With PBEsol, we obtain for a mercury substitutional on aluminum (site 2 of 2) in ScInAl2S6 [R3] (with 12.5% mercury) (remark: doubtful) a total spin magnetic moment of the cell of 0.207 μB and a largest local spin magnetic moment μ_spin of 0.017 μB.

Calculations on Fe substituting for Sn in cubic BaSnO3 [Pm-3m] (25% Fe) with WC yield a total spin magnetic moment of the cell of 4 μB and a largest local spin magnetic moment μ_spin of 3.193 μB.

Calculations on a neutral chlorine vacancy (site 2 of 3) in Ca6PBiCl6 [P4/mmm] (supercell size: 28 atoms) with PBE yield a total spin magnetic moment of the cell of 1.006 μB and a largest local spin magnetic moment μ_spin of 0.039 μB.

With PBE, we obtain for a neutral antimony vacancy (next to 3 Al and 1 Ga) in Al5GaAs2Sb4 [C2] (supercell size: 36 atoms) (remark: doubtful: the moment doesn't fit the electron count, so bands are partly filled on this k-mesh) a total spin magnetic moment of the cell of 0.527 μB and a largest local spin magnetic moment μ_spin of 0.248 μB.

With SCAN, we obtain for a nitrogen substitutional on oxygen (site 1 of 10) in Ta3SbO10 [Pm] (with 10% nitrogen) a total spin magnetic moment of the cell of 1 μB and a largest local spin magnetic moment μ_spin of 0.664 μB.

With r2SCAN, we obtain for a neutral indium vacancy in ordered InGa0.5Al0.5O3 [P-6m2] (supercell size: 30 atoms) a total spin magnetic moment of the cell of 2.999 μB and a largest local spin magnetic moment μ_spin of 0.351 μB.

With AM05, we obtain for a germanium substitutional on phosphorus in SrZnPF [P4/nmm] (substituted fraction x = 1/8) (remark: doubtful) a total spin magnetic moment of the cell of 0.333 μB and a largest local spin magnetic moment μ_spin of 0.102 μB.

Calculations on neutral antisite magnesium on the molybdenum sublattice in tetragonal Sr2MgMoO6 (supercell size: 40 atoms) with PBE (remark: doubtful) yield a total spin magnetic moment of the cell of 4 μB and a largest local spin magnetic moment μ_spin of 0.433 μB.

With PBEsol, we obtain for a tellurium substitutional on bromine in a sheet of AuBr (with 25% tellurium) (remark: doubtful: the cells may differ in a second way, such as a distortion that only some of them made, so their differences needn't come from the stated change) a total spin magnetic moment of the cell of 0.118 μB and a largest local spin magnetic moment μ_spin of 0.027 μB.

With LDA, we obtain for a neutral ruthenium vacancy in RuIrCo [P3m1] (supercell size: 27 atoms) (remark: doubtful) a total spin magnetic moment of the cell of 8.373 μB.

With PBE+D3(BJ), we obtain for a tellurium substitutional on iodine (site 1 of 3) in Pb2SnI6 [P-3m1] (substituted fraction x = 1/24) a total spin magnetic moment of the cell of 1 μB and a largest local spin magnetic moment μ_spin of 0.278 μB.

Calculations on a neutral ruthenium vacancy in RuCo3Si4 [R3] (supercell size: 32 atoms) with PBEsol yield a total spin magnetic moment of the cell of 1.318 μB and a largest local spin magnetic moment μ_spin of 0.341 μB.

Calculations on a chlorine substitutional on selenium (site 2 of 3) in ordered W0.5Mo0.5S0.5Se1.5 [P3m1] (substituted fraction x = 1/12) with LDA (remark: doubtful) yield a total spin magnetic moment of the cell of 0.000 μB and a largest local spin magnetic moment μ_spin of 0.000 μB.

With vdW-DF-cx, we obtain for a neutral antimony vacancy (site 2 of 4) in Sb4SSe3I4 [Pm] (supercell size: 24 atoms) (remark: doubtful) a total spin magnetic moment of the cell of 0.469 μB and a largest local spin magnetic moment μ_spin of 0.128 μB.

With PBEsol, we obtain for neutral antisite zinc on the phosphorus sublattice in LiZnPS4 [I-4] (supercell size: 35 atoms) a total spin magnetic moment of the cell of 2.999 μB and a largest local spin magnetic moment μ_spin of 0.325 μB.

With PBE, we obtain for a neutral aluminum vacancy (site 2 of 3) in InAl5Sb6 [C222] (supercell size: 24 atoms) (remark: doubtful) a total spin magnetic moment of the cell of 0.235 μB and a largest local spin magnetic moment μ_spin of 0.018 μB.